AgCdZnAlTe4 (I-4) | r2SCAN | net magnetic moment: 0.00 μB per atom
Cs2Pd3PtSe6 (R-3m) | r2SCAN+rVV10 | hole mass in the heaviest direction: 8.51 mₑ | holes' distance to the next band at their edge: 0.21 eV | holes' least distance to the next band, among the states near their edge: 0.00 eV | distance from the holes' edge to the other spin's: 0.00 eV
rhombohedral AlMoF₆ (R3̄), temperature: 300 | HSE06 (remark: without scattering by spins) | lattice thermal conductivity in its best direction at 300 K by the Boltzmann equation in HSE06: 8.24 W/(m K) | mean lattice thermal conductivity with one isotope of each element at 300 K by the Boltzmann equation in HSE06: 6.70 W/(m K) | lattice thermal conductivity along a at 300 K by the Boltzmann equation in HSE06: 5.89 W/(m K) | lattice thermal conductivity along b at 300 K by the Boltzmann equation in HSE06: 5.89 W/(m K) | lattice thermal conductivity along c at 300 K by the Boltzmann equation in HSE06: 8.24 W/(m K)
orthorhombic CsSn₃BiSb₂ (Pnma), temperature: 900, bands: hse06, carriers: electrons, doping: 19 | phonons at Γ and the response to a field (r2SCAN) | static permittivity, as AMSET was given it: 15.7 | polar phonon's effective energy: 9 meV
rhombohedral MoF₃ (R3̄c), temperature: 300 | r2SCAN+U (remark: without scattering by spins) | lattice thermal conductivity in its best direction at 300 K by the Boltzmann equation in r2SCAN+U: 12.82 W/(m K) | mean lattice thermal conductivity with one isotope of each element at 300 K by the Boltzmann equation in r2SCAN+U: 9.23 W/(m K) | lattice thermal conductivity along a at 300 K by the Boltzmann equation in r2SCAN+U: 7.32 W/(m K) | lattice thermal conductivity along b at 300 K by the Boltzmann equation in r2SCAN+U: 7.32 W/(m K) | lattice thermal conductivity along c at 300 K by the Boltzmann equation in r2SCAN+U: 12.82 W/(m K)
monoclinic Sc₃Zr₂N₅ (C2/m), spin-orbit: if heavy | r2SCAN | resistivity at 300 K of a square wire 8 nm wide in r2SCAN, with any correction for spin-orbit coupling: 21.4 μΩ cm
rhombohedral TiTaC₂ (R3̄m) | r2SCAN | bulk modulus: 298 GPa
trigonal BaNbO₂N (P3₁) | r2SCANh, of the electrons alone, at long wavelengths | birefringence: 0.013 | refractive index: 2.403
tetragonal Fe₄RhAlSi₄ (P4mm) | r2SCAN | volume: 10.9 Å³ per atom
orthorhombic V₂Cr₂SiB₆ (Cmmm) | PBEsol with the coupling to phonons | Sommerfeld coefficient γ: 13.05 mJ/(mol K²)
orthorhombic Nd₄Zn₁₂PbSnGe₄ (Pmm2) | r2SCAN | share of the positive part of the expansion at 300 K that modes with a negative Grüneisen parameter cancel, by r2SCAN: 0.00 % | mean linear thermal expansion at 300 K in the full quasi-harmonic approximation by r2SCAN: 21.4 10⁻⁶/K | product of Young's modulus and the square of r2SCAN's mean linear expansion at 300 K: 33.3 J/(m³ K²)
rhombohedral Ga₂GeTe₂ (R3m), temperature: 600, bands: hse06, carriers: electrons, doping: 19 | strained cells' levels (r2SCAN, without spin-orbit coupling) | electrons' deformation potential: 2.6 eV
rhombohedral La₂Pd₅Au₁₂ (R3̄m) | r2SCAN | formation energy: -0.43 eV per atom
orthorhombic BONH₂ (P2₁2₁2₁), (130) surface plane | r2SCAN+rVV10 | surface energy: 0.21 J/m²
triclinic Ba₂Sc₂GeS₆ (P1̄), temperature: 300 | Boltzmann equation in PET-MAD, on a structure that the potential relaxed and DFT didn't | share of the lattice thermal conductivity that is tunnelling between modes at 300 K by the Boltzmann equation in a learned potential: 31.62 % | share of the heat-carrying phonons' scattering that is by four-phonon collisions at 300 K by the Boltzmann equation in a learned potential: 8.8 % | free path beyond which half of the heat is carried at 300 K by the Boltzmann equation in a learned potential: 15.7 nm | lattice thermal conductivity along a at 300 K by the Boltzmann equation in a learned potential: 1.01 W/(m K) | lattice thermal conductivity along b at 300 K by the Boltzmann equation in a learned potential: 0.84 W/(m K) | lattice thermal conductivity along c at 300 K by the Boltzmann equation in a learned potential: 0.96 W/(m K)
RbBaYWO6 (F-43m), (311) surface | r2SCAN (remark: may be polar) | surface energy: 1.31 J/m²
Nb3Be2Si2 (Immm), spin-orbit: if heavy | r2SCAN | phonon-limited resistivity at 300 K along the best direction in r2SCAN, with any correction for spin-orbit coupling: 16.40 μΩ cm | ratio of the highest to the lowest resistivity by direction in r2SCAN, with any correction for spin-orbit coupling: 1.21 | phonon-limited resistivity at 77 K by Ziman's formula in r2SCAN, with any correction for spin-orbit coupling: 1.79 μΩ cm | rise of the phonon-limited resistivity with temperature at 300 K in r2SCAN, with any correction for spin-orbit coupling: 0.406 % per K | Drude lifetime of the electrons at 300 K in r2SCAN, with any correction for spin-orbit coupling: 17.3 fs | plasma energy in r2SCAN, with any correction for spin-orbit coupling: 3.99 eV
MgAl2BiSbTe (P3m1) | G0W0 with spin-orbit coupling | calculated band gap: 0.89 eV
NaAgCu2O4 (P-1) | r2SCAN+U | largest atomic moment: 0.61 μB | lead of parallel spins over the best other order: -92 meV per magnetic atom
monoclinic Mn₂Ge₃O₈ (C2/m) | r2SCAN+U | bulk modulus: 165 GPa
tetragonal Ag₂CdSnTe₄ (I4̄), temperature: 600, carriers: electrons, doping: 19 | r2SCAN | mobility of electrons at 600 K by AMSET along the second-best axis: 593 cm²/(V s) | share of polar phonons in the pure crystal's scattering of electrons at 600 K: 93 % | rate at which polar phonons scatter electrons in the pure crystal at 600 K: 24.3 per ps | mobility with 10¹⁹ electrons per cm³ at 600 K by AMSET: 240 cm²/(V s) | conductivity with 10¹⁹ electrons per cm³ at 600 K by AMSET: 388 S/cm | peak power factor with electrons at 600 K by AMSET along the best axis: 7.2 μW/(cm K²)
orthorhombic V₂O₅ (Pmmn) | DD-RSH-CAM | calculated excess of the least direct gap over the band gap by DD-RSH-CAM: 0.34 eV
cubic TaPtGa (F4̄3m), (311) surface plane | r2SCAN (remark: may be polar) | surface energy: 2.46 J/m²
tetragonal LiHf₂ZrN₄ (P4/mmm) | r2SCAN | formation energy: -1.76 eV per atom